Computed values

amorphous In-Ga-Zn-O (In:Ga:Zn = 1:4:1), Ga atom (bonded to 5 O; 3.74 Å from the defect) at an O vacancy (charge 0; the missing O was bonded to 1 In, 1 Ga and 1 Zn; nearest metals Ga at 1.5 Å, In at 1.6 Å, Zn at 2.2 Å, Ga at 3.3 Å and Ga at 3.6 Å)
functional: HSE06 on r2SCAN geometries
remark: such values missed their lab check; a learned potential made the glass
NQCC C_Q for Ga-71: -10.0 MHz

a free-standing (001) film of 6 cation layers cut from monoclinic (P21/c) HfO2, 2×1 cell, bare, doped with 1 Zr for Hf per 53 Å² cell, dopants in the second cation layer
functional: PBEsol on r2SCAN+rVV10 geometries
remark: the same calculation in r2SCAN+rVV10 missed its lab check
segregation energy from the film's middle (negative if favorable): -0.014 eV per Zr

Ga1 N1, W-for-Ga substitution (W_Ga), q = +1, 2 unpaired e⁻, directional avg., excl. free-carrier scattering
functional: HSE06 (partly with r2SCAN force constants) + T-matrix and Boltzmann transport
remark: the same calculation in r2SCAN missed its lab check on dopants that give free carriers; the defect's scattering is probably a little low; leaves out scattering by the defect's spin or reorientation; from a small supercell, whose images affect the defect strongly
critical defect density n_c for a 10% loss of lattice thermal conductivity (LTC) at 300 K: 3e+18 per cm³
critical defect density n_c for a 50% loss of lattice thermal conductivity (LTC) at 300 K: 5.8e+19 per cm³

Al2O3(0001) (α phase, hydroxylated, terminal OH: 5.1 nm⁻², bridging OH: 5.1 nm⁻²), Cl atom (bonded to Al of the surface; accepting an H bond from O) of reacted SiH2Cl2 (split into ClH3OSi (with OH from the slab, with no bond to the surface) and Cl (on Al)), adsorbed at an areal density of 0.73/nm²
functional: r2SCAN ΔSCF on r2SCAN+rVV10 geometries
remark: not checked against measurements; other products may be lower
Cl 2p3/2 binding energy shift relative to Cl bonded to Si in gas-phase SiH2Cl2: -1.87 eV
initial-state contribution to the Cl 2p3/2 core-level shift relative to Cl bonded to Si in gas-phase SiH2Cl2: -0.76 eV
final-state component ΔE_final of the Cl 2p3/2 shift from Cl bonded to Si in SiH2Cl2 gas: -1.11 eV